DFT results

With r2SCAN+rVV10, we obtain for initially clean Cu(111) after adsorption of 18.2 O atoms per nm² (0.66 nm² cell) (remark: a rebuilt layer, which a real surface needn't reach; r2SCAN+rVV10's magnetism here may be an artefact; this method missed its lab check on level shifts) a work function (WF) of 5.10 eV and a work-function difference, modified minus unmodified surface of 0.16 eV.
With rev-vdW-DF2, we obtain for a layer of Me-amd* on Co(0001) (0.85 nm² cell, Me-amd: N,N'-dimethylacetamidinate) a work function at an adsorbate density of 1.2 nm⁻² of 3.61 eV, an average net Bader charge on each adsorbate at 1.2 nm^-2 of -0.47 e, a work function at an adsorbate density of 2.4 nm⁻² of 2.87 eV, an average net Bader charge on each adsorbate at 2.4 nm^-2 of -0.55 e, a work function at an adsorbate density of 3.5 nm⁻² of 2.63 eV and an average net Bader charge on each adsorbate at 3.5 nm^-2 of -0.55 e.
Calculations on an overlayer of OH on the Si-terminated hexagonal MoSi₂(10-11) surface (1.07 nm² cell) with rev-vdW-DF2 (remark: lies above a mixture of thinner and denser layers in rev-vdW-DF2) yield a work function at an adsorbate density of 5.6 nm⁻² of 4.08 eV and an average net Bader charge on each adsorbate at 5.6 nm^-2 of -0.81 e.
With rev-vdW-DF2, we obtain for an adlayer of CH on Si/Ti-terminated Ti5Si3(0001) (1.44 nm² cell) (remark: the surface itself rearranges) a work function at an adsorbate density of 9.0 nm⁻² of 3.77 eV and an average net Bader charge on each adsorbate at 9.0 nm^-2 of -1.56 e.
Calculations on the Si-terminated RhSi(011) surface (MnP type, axes b < a < c) with adsorbed Cl atoms (1.58 nm² cell) with rev-vdW-DF2 (remark: the surface itself rearranges; at best metastable in rev-vdW-DF2; may be far too high, as forms that rebuild the surface were set aside) yield a work function at an adsorbate density of 10.7 nm⁻² of 5.93 eV, an average net Bader charge on each adsorbate at 10.7 nm^-2 of -0.56 e, a work function at an adsorbate density of 11.4 nm⁻² of 5.95 eV and an average net Bader charge on each adsorbate at 11.4 nm^-2 of -0.54 e.
Calculations on a pseudomorphic Al film on Ir(111) (2 monolayers) with r2SCAN+rVV10 yield a workfunction of 3.84 eV, a d_min(first layer–Ir_sub) of 2.55 Å, an atoms-in-molecules (AIM) charge per atom of the first layer of 1.37 e and a size of the outermost atomic layer's Hirshfeld spin moment, per atom of 0.00 Bohr magnetons.
Calculations on initially clean Ni(111) after adsorption of 14.4 S atoms per nm² (0.62 nm² cell) with rev-vdW-DF2//r2SCAN+rVV10 (remark: a rebuilt layer, which a real surface needn't reach; its electronic state is in doubt; r2SCAN+rVV10 missed its lab check on level shifts) yield a work function (WF) of 5.39 eV and a work-function difference, modified minus unmodified surface of 0.05 eV.
With r2SCAN+rVV10, we obtain for a pseudomorphic Zn film on Ag(100) (3 monolayers) a workfunction of 4.15 eV, a d_min(first layer–Ag_sub) of 2.74 Å, an atoms-in-molecules (AIM) charge per atom of the first layer of 0.14 e and a size of the outermost atomic layer's Hirshfeld spin moment, per atom of 0.00 Bohr magnetons.